DFT results

Within DFT (r2SCAN), missing O atom with H added, near the boundary of amorphous ZrO2 on amorphous Al2O3 (d_int = 1.8 Å (in a-ZrO2, from interface #1)) (remark: one site in one model; shallow levels aren't counted; the passivant doesn't stay bonded at the defect; its depth differs with its charge) is found to have a stable charge with the Fermi level at the VBM of amorphous ZrO2 of 3 e and a stable charge with the Fermi level at the CBM of amorphous ZrO2 of 1 e.